Simulation summary

| crystal | space group | case | functional | formation energy [eV per atom] | experiment |
|---|---|---|---|---|---|
| O32Sr23YZr4 | Cmmm | - | r2SCAN0 | -3.15 | - |
| PdSe5Tb6 | C2/m | - | r²SCAN | -1.88 | - |
| Cu3Sr2 | Cmcm | - | r²SCAN | -0.03 | - |
| Al7MoO48W12 | P1 | - | r²SCAN | -2.54 | - |
| BaCu2GeS4 | P3121 | - | HSE06 | -0.98 | - |
| CoCuZr | Cmcm | - | r²SCAN | -0.16 | - |
| N3ReSr2 | C2/c | - | r²SCAN | -0.87 | - |
| Al6C3N2 | R-3m | - | r2SCANh | -0.65 | - |
| nevskite (BiSe) | P-3m1 | - | rev-vdW-DF2 | -0.32 | formation enthalpy = -46.1 kJ/mol (298.15 K) |
| pyrite FeS2 | Pa-3 | without spin polarization | r2SCAN+rVV10 | -0.56 | FeS2 (Pa-3): formation enthalpy = -178.2 kJ/mol |
| Ca2GaN4Sb | Pmn21 | - | HSE06 | -0.43 | - |
| B3Co7Gd2 | P6/mmm | - | r²SCAN | -0.29 | - |